DFT (PBE) predicts that Al has a D(E) averaged from about 0.4 eV below to about 0.4 eV above E$_F$ of 0.409 states/eV per atom.

HSEsol predicts that a 2D form of tungsten sulfide WS$_2$ has a computed width of the largest electronic gap close to E$_F$ of 2.390 eV and a computed HOMO-LUMO energy gap ΔE$_{HL}$ of 2.390 eV.

DFT (PBE) predicts that a (110)-oriented cubic intermetallic Na$_2$HgSn surface (F-43m) (5.1-Å-thick slab) (remark: doubtful: it includes the strain energy of another functional's geometry) has a surface energy σ of 0.27 J m-2.

DFT-LDA predicts that a (100)-oriented orthorhombic HfGeO$_4$ surface (Cmmm) (6.5-Å-thick slab) has an E$_{vac}$ − E$_{CBM}$ of 6.59 eV.